Simulation summary

DFT-r2SCAN run on amorphous indium gallium oxide with an atomic In:Ga ratio of 1:2, O atom (bonded to 2 In and 1 Ga; to 3 In and 1 Ga without the defect; 2.24 Å from the defect) at an O vacancy (charge +2; the missing O was bonded to 1 In and 2 Ga; nearest metals Ga at 2.1 Å, In at 2.1 Å, Ga at 2.2 Å, Ga at 2.6 Å and Ga at 3.4 Å) (remark: such values missed their lab check; a learned potential made the glass) finished: quadrupole coupling C_Q of ¹⁷O = 3.80 MHz, field-gradient asymmetry η = 0.64